Simulation summary

Crystal & Symmetry & Case & Method & Remark & Result \\
\hline
monoclinic PtAuBi6 & C2/m & neutral vacancy on the Au sublattice, supercell size: 32 atoms & optB88-vdW & - & density of states within about 0.4 eV of the Fermi level 0.487 states/eV per atom \\
rhombohedral BaGa2B2O7 & R32 & - & AM05 & doubtful: it includes the strain energy of another functional's geometry & formation energy -2.39 eV/atom \\